DFT results

Calculations on monoclinic tin tungsten telluride (SnWTe₄) (space group P2/m, monoclinic) with DFT-r2SCAN yield an enthalpy of formation of -0.01 eV atom⁻¹.
Calculations on 3C-SiC (space group F4̄3m, cubic) with RPBE yield an enthalpy of formation of -0.23 eV atom⁻¹. Experiment gives it a formation enthalpy of -0.325 eV/atom (3C, 298 K).
With DFT-PBEsol, we obtain for orthorhombic intermetallic AgCuSnBi (space group Pmm2, orthorhombic) (remark: doubtful: it includes the strain energy of another functional's geometry) an enthalpy of formation of 0.05 eV atom⁻¹.
Calculations on Y3AlO6 (space group Cm) with DFT-PBE (remark: doubtful: it includes the strain energy of another functional's geometry) yield an enthalpy of formation of -3.23 eV atom⁻¹.
With DFT-PBEsol, we obtain for Ruddlesden–Popper Ba₃Zr₂O₇ an enthalpy of formation of -3.27 eV atom⁻¹.
Calculations on AlB2-type NbB₂ (space group P6/mmm, hexagonal) with SCAN yield an enthalpy of formation of -0.68 eV atom⁻¹. Experimentally, it has a formation enthalpy of -246.9 kJ/mol (hexagonal).
Calculations on Fe3SSe2 (space group P63/mmc) with DFT-PBE yield an enthalpy of formation of -0.12 eV atom⁻¹.
Calculations on cubic SnSiO₄ (space group F4̄3m, cubic) with DFT-PBE (remark: doubtful) yield an enthalpy of formation of -1.98 eV atom⁻¹.
With r2SCAN+rVV10, we obtain for monoclinic intermetallic Co₃Pd₂Ni₃ (space group Pm, monoclinic) (remark: doubtful: it includes the strain energy of another functional's geometry) an enthalpy of formation of 0.09 eV atom⁻¹.
With PET-OMAD-S (machine-learned potential), we obtain for Sc3B2N5 (space group C2/m) an enthalpy of formation of -0.86 eV atom⁻¹.
Calculations on tetragonal lithium silver chloride (LiAgCl₂) (space group P4/mmm, tetragonal) with rev-vdW-DF2 yield an enthalpy of formation of -1.23 eV atom⁻¹.
Calculations on trigonal In₂Ga₂Se₃Te (space group P3m1, trigonal) with r2SCAN+rVV10 (remark: doubtful: it includes the strain energy of another functional's geometry) yield an enthalpy of formation of -0.55 eV atom⁻¹.
With DFT-PBEsol, we obtain for cubic gallium cobalt oxide (GaCoO₃) (space group Pm3̄m, cubic) an enthalpy of formation of -0.72 eV atom⁻¹.
Calculations on monoclinic SnGe₂Si₂ (space group Cm, monoclinic) with DFT-PBEsol yield an enthalpy of formation of 0.07 eV atom⁻¹.
Calculations on hexagonal Cs₃Cl₂I (space group P6̄m2, hexagonal) with DFT-PBE yield an enthalpy of formation of -1.84 eV atom⁻¹.
Calculations on tetragonal intermetallic CuIn (space group P4/mmm, tetragonal) (relaxed from P4/mmm) with DFT (LDA) (remark: doubtful: it includes the strain energy of another functional's geometry) yield an enthalpy of formation of 0.13 eV atom⁻¹.
With SCAN, we obtain for monoclinic titanium cobalt telluride (TiCoTe₄) (space group P2/m, monoclinic) (remark: doubtful: it includes the strain energy of another functional's geometry) an enthalpy of formation of -0.40 eV atom⁻¹.
Calculations on Er3Mn6Ge2 (space group Im-3m) with DFT-PBE yield an enthalpy of formation of -0.16 eV atom⁻¹.
With MACE-MPA-0 (machine-learned potential), we obtain for trigonal lead bismuth telluride (PbBi₄Te₇) (space group P3̄m1, trigonal) (remark: doubtful: it includes the strain energy of another functional's geometry) an enthalpy of formation of -0.30 eV atom⁻¹. When it is measured, the formation enthalpy is -223 kJ/mol, or -0.193 eV/atom.
Calculations on monoclinic InGaNSb (space group Cm, monoclinic) with rVV10 yield an enthalpy of formation of 0.06 eV atom⁻¹.
Calculations on YCoF6 (space group P42/mcm) with PBE+U yield an enthalpy of formation of -3.28 eV atom⁻¹.
With DFT (LDA), we obtain for monoclinic scandium aluminum nitride (Sc₅AlN₆) (space group Cm, monoclinic) (remark: doubtful: it includes the strain energy of another functional's geometry) an enthalpy of formation of -2.03 eV atom⁻¹.
Calculations on orthorhombic gadolinium iridium silicide (GdIr₂Si) (space group Pnma, orthorhombic) with PBE+U yield an enthalpy of formation of -0.82 eV atom⁻¹.
Calculations on LiCdH2 (space group P4/mmm) with DFT-PBEsol yield an enthalpy of formation of 0.05 eV atom⁻¹.